When Ce_{C} in Si₂CN₄ in Aea2, orthorhombic is calculated with DD-RSH-CAM (remark: this charge state isn't settled), the r_min(Ce–N), charge state q = -4 is 2.00 angstrom and the distance of the Ce atom from the lattice site, charge -4 is 1.26 angstrom.